1. full-Heusler MnCo$_{2}$Ge, point defect Cd$_\text{Mn}$, 12.5% Cd doping: r2SCAN density of states within about 0.4 eV of the Fermi level 0.455 states/eV per atom, spin polarisation near the Fermi level 31.99 %, net spin moment of the cell 35.72 μB, largest spin moment on one atom 3.282 μB
2. GeSbTe$_{3}$, point defect As$_\text{Ge}$ in a sheet, 14.3% As doping: PBEsol density of states within about 0.4 eV of the Fermi level 0.484 states/eV per atom
3. AgScCdAl in Pmmm: r²SCAN-L density of states within about 0.4 eV of the Fermi level 0.659 states/eV per atom
4. Mg2PdAu4Zn in P4/mmm, In substituting for Au, 1 in 16: HSE06 (remark: doubtful) density of states within about 0.4 eV of the Fermi level 0.239 states/eV per atom
5. CaAl$_{4}$ in I4/mmm, point defect Cd$_\text{Ca}$, substitution level 1/9: PBEsol density of states within about 0.4 eV of the Fermi level 0.372 states/eV per atom
6. A15 Mo3Pt in Pm-3n, Ir substituting for Pt, 12.5% Ir: r2SCAN (remark: doubtful) density of states within about 0.4 eV of the Fermi level 0.999 states/eV per atom
7. Ti$_{2}$GaC MAX phase, point defect Ag$_\text{Ti}$, substitution level 1/16: MS1 density of states within about 0.4 eV of the Fermi level 0.461 states/eV per atom
8. SrLaAuGe in F-43m, point defect Si$_\text{Ge}$, substitution level 1/8: SG4 density of states within about 0.4 eV of the Fermi level 0.348 states/eV per atom
9. V$_{3}$Mn$_{4}$Si in R-3m, point defect Pb$_\text{Si}$, substitution level 1/4: r²SCAN+rVV10 (remark: doubtful) density of states within about 0.4 eV of the Fermi level 0.551 states/eV per atom, spin polarisation near the Fermi level 20.61 %, net spin moment of the cell 17.88 μB, largest spin moment on one atom 2.692 μB
10. Cs$_{2}$KVCl$_{6}$ in Fm-3m, point defect Mn$_\text{V}$, substitution level 1/4: PBEsol (remark: doubtful: the average over energy may be far from the value at the Fermi level itself, and can even change the other way) density of states within about 0.4 eV of the Fermi level 0.380 states/eV per atom
11. Ni3N in P6322, C substituting for N, 1 in 6: SOGGA density of states within about 0.4 eV of the Fermi level 0.721 states/eV per atom
12. Hf$_{2}$TiTe$_{6}$ in P-3m1: r²SCAN+D3(BJ) density of states within about 0.4 eV of the Fermi level 0.314 states/eV per atom
13. Sc3ZrO in Cm, neutral Zr vacancy (12-fold site), 30-atom cell: PBEsol density of states within about 0.4 eV of the Fermi level 1.094 states/eV per atom
14. TaNbSn in I4mm, point defect V$_\text{Nb}$[0], 27-atom simulation cell: PBEsol density of states within about 0.4 eV of the Fermi level 0.587 states/eV per atom
15. Sc5Sn2Sb in I4/mcm: HSE06 density of states within about 0.4 eV of the Fermi level 0.836 states/eV per atom
16. ordered Hf$_{0.2}$Ti$_{0.8}$Te$_{2}$ in P-3m1, point defect Se$_\text{Te}$ (site 5 of 5), substitution level 1/30: HISS density of states within about 0.4 eV of the Fermi level 0.251 states/eV per atom
17. TiMo$_{5}$Al$_{2}$ in P-4m2, point defect Ti$_\text{Al}$[0], 32-atom simulation cell: HSE06 density of states within about 0.4 eV of the Fermi level 0.409 states/eV per atom
18. Sc$_{3}$Cu$_{4}$Si$_{4}$ in C2/m: r²SCAN+rVV10 density of states within about 0.4 eV of the Fermi level 0.235 states/eV per atom
19. Chevrel-phase SrMo$_{6}$Se$_{8}$, point defect Cr$_\text{Mo}$, substitution level 1/12: HISS (remark: doubtful: the cells may differ in a second way, such as a distortion that only some of them made, so their differences needn't come from the stated change) density of states within about 0.4 eV of the Fermi level 0.230 states/eV per atom
20. TiNbWCo$_{9}$ in Amm2, point defect Ir$_\text{Co}$ (next to 8 Co, 2 Nb and 2 W), substitution level 1/18: MS1 density of states within about 0.4 eV of the Fermi level 0.609 states/eV per atom
21. Hf$_{2}$Zr$_{2}$WC$_{5}$ in R3m, point defect Ti$_\text{Hf}$ (site 2 of 2), 25% Ti doping: LDA density of states within about 0.4 eV of the Fermi level 0.243 states/eV per atom
22. Hf$_{3}$Zr$_{4}$TiN$_{8}$ in R-3m, point defect Se$_\text{N}$ (next to 3 Hf and 3 Zr), substitution level 1/16: OFR2 density of states within about 0.4 eV of the Fermi level 0.353 states/eV per atom
23. ScMnSi in P4/nmm: HISS density of states within about 0.4 eV of the Fermi level 0.271 states/eV per atom, spin polarisation near the Fermi level -47.65 %, largest spin moment on one atom 4.209 μB
24. Mg2Pd9In in P4/mmm: r²SCAN+D3(BJ) density of states within about 0.4 eV of the Fermi level 0.783 states/eV per atom